Computed values

Nb4Fe2NiPtSn4 (I-4, no. 82) by r²SCAN → calculated band-gap energy 0.59 eV